Calculated properties

1. Cs3CeAc2O6 in C2/m, monoclinic: r2SCAN+U NN Ce–O separation 2.45 Å, NN Ac–O separation 2.55 Å, NN Cs–O separation 3.13 Å
2. Fr8AmO6 in R-3, rhombohedral: r2SCAN+rVV10 NN Am–O separation 2.28 Å, NN Fr–O separation 2.69 Å